Within r²SCAN+rVV10, MnPdNi10 (C2/m) is found to have a total magnetic moment per atom of 0.95 Bohr magnetons per atom.